{"compound": "Ag2MgGeO4", "space_group": "No. 82", "method": "r2SCAN meta-GGA", "square root of the per-axis mean-square displacement (MSD) of Ag at 298 K [angstrom]": 0.173, "square root of the per-axis mean-square displacement (MSD) of Mg at 298 K [angstrom]": 0.110, "square root of the per-axis mean-square displacement (MSD) of Ge at 298 K [angstrom]": 0.101, "square root of the per-axis mean-square displacement (MSD) of O at 298 K [angstrom]": 0.122}